With r2SCAN, we obtain for bromine hopping between interstitial positions in cubic iridium [Fm-3m, cubic] (at the highest saddle for diffusion in three dimensions, Br next to 6 Ir, host Ir displaced off the lattice sites) a ħω of Br (softer of two modes perpendicular to the path, fixed host) of 38 meV and a vibrational quantum of Br for the higher of two modes orthogonal to the reaction coordinate (rigid host) of 49 meV.